First-principles data

At the PBEsol level, InAl3N3Sb [P3m1] shows a lowest zone-center optical phonon frequency (negative if imaginary) of 19.99 cm⁻¹.
According to PBEsol+D3, CaClI [C2/m] (at 0.5 GPa) (remark: without LO-TO splitting) has a top zone-centre optical mode of 250 cm⁻¹.